Calculated properties

| compound | space group | system | method | remark | result |
|---|---|---|---|---|---|
| MoSc₆O₁₂ | R3̄, rhombohedral | vacancy on the scandium sublattice | r2SCAN with HSE06 band edges | - | (+3/+2) triple donor level above the valence band 0.79 eV; (+3/+2) triple donor level below the conduction band 3.01 eV; (+2/+1) double donor level above the valence band 1.37 eV; (+2/+1) double donor level below the conduction band 2.43 eV; (+1/0) donor level above the valence band 1.48 eV; (+1/0) donor level below the conduction band 2.32 eV |
| TaZnO₃F | P1̄, triclinic | oxygen-on-fluorine antisite | HSE06 | - | (+1/0) donor level above the valence band 0.28 eV; (+1/0) donor level below the conduction band 5.70 eV; (0/−1) acceptor level above the valence band 1.66 eV; (0/−1) acceptor level below the conduction band 4.32 eV |
| HgMgSe₂ | Cm, monoclinic | vacancy on the mercury sublattice, on the 2a site, fractional coordinates 0.75, 0, 0.24 | HSE06 | - | (+2/0) transition level above the valence band 0.62 eV; (+2/0) transition level below the conduction band 0.88 eV; (0/−2) transition level above the valence band 0.79 eV; (0/−2) transition level below the conduction band 0.71 eV |
| BaTi4O9 | Pmmn | Mn on Ti's site, site 4e at 0.25 0.63 0.25 | HSE06 | further charges may be stable | (−2/−3) triple acceptor level above the valence band 3.90 eV; (−2/−3) triple acceptor level below the conduction band 0.55 eV |
| B1 MgO | - | magnesium divacancy | PBE0 | v_Mg–v_Mg(-4) may not be converged | (−3/−4) transition level above the valence band 2.82 eV |
| Ag₄K₂S₃ | C2/m, monoclinic | chlorine-on-sulfur substitution, Wyckoff position 4i (0.35, 0, 0.46) | HSE06 | - | (+1/0) donor level above the valence band 0.86 eV; (+1/0) donor level below the conduction band 0.02 eV |
| Bi₂AgSe₃Cl | P2₁/m, monoclinic | oxygen-on-chlorine substitution | r2SCAN+rVV10 with HSE06 band edges | - | (0/−1) acceptor level above the valence band 0.00 eV; (0/−1) acceptor level below the conduction band 1.10 eV |
| ScSbSe₃ | P2₁/m, monoclinic | selenium self-interstitial | HSE06 | further charges may be stable | (0/−2) transition level above the valence band 0.78 eV; (0/−2) transition level below the conduction band 0.35 eV |
| In2TeSe2 | I41md | interstitial Se | r2SCAN+rVV10 with HSE06 band edges | further charges may be stable | (0/−2) transition level above the valence band 1.96 eV; (0/−2) transition level below the conduction band 0.24 eV |
| BaTe₂F₁₀ | C2/c, monoclinic | vacancy on the fluorine sublattice, 8f site at (0.17, 0.1, 0.46) | r2SCAN+rVV10 with HSE06 band edges | further charges may be stable | (+1/−1) transition level above the valence band 3.88 eV; (+1/−1) transition level below the conduction band 2.68 eV |
| baddeleyite (ZrO₂) | - | yttrium-on-zirconium substitution paired with an yttrium-on-zirconium substitution | r2SCAN | - | (0/−2) transition level above the valence band 0.35 eV |
| TiZn₂O₄ | P4₃22, tetragonal | hydrogen in an interstitial position | HSE06 | - | (+1/0) donor level above the valence band 3.62 eV; (+1/0) donor level below the conduction band 0.54 eV |